{"formula": "ordered Sn0.3125Ge0.3125Si0.375", "sg": "No. 1", "case": "neutral point defect v(Sn) (site 3 of 5), supercell size: 32 atoms, reference: pure elements", "xc": "DFT (r2SCAN)", "remark": "doubtful", "energy of formation [eV]": 1.7}
{"formula": "Ta3Te2", "sg": "I4/mmm", "case": "sheet, 2 layers", "xc": "DFT (LDA)", "remark": "doubtful", "work function φ [eV]": 3.9}